Simulation summary

Task: estimate the transition-state theory on rev-vdW-DF2//r2SCAN+rVV10 result for bis(ethylcyclopentadienyl)ruthenium adsorbed on a full inhibitor layer of bis(dimethylamino)dimethylsilane (bound by SiMe2(NMe2)2 + H* → SiC4H12N* + C2H7N; 0.7 per nm²) on SiOCH, modeled as methylated amorphous SiO2 with 2.8 Si-CH3 and 1.4 OH per nm² (1.45 nm² periodic slab, gas held at 10 Pa) (remark: not checked against measurements; one patch of a glass that a learned potential made; the slab may have a lower form; with estimated vibrations).
Answer: log10(θ) at adsorption-desorption equilibrium for the intact molecule, 250 °C, reactions ignored -8.4